DFT results

Ga2RuCa (R-3m), Ir replacing Ru (Ir_Ru), 1 in 8
functional: r2SCAN+SOC
electronic density of states near the Fermi level (within about 0.4 eV): 0.438 states/eV per atom

CuZnAs (F-43m), Ga substituting for Zn, 1 in 8
functional: DFT (LDA)
electronic density of states near the Fermi level (within about 0.4 eV): 0.260 states/eV per atom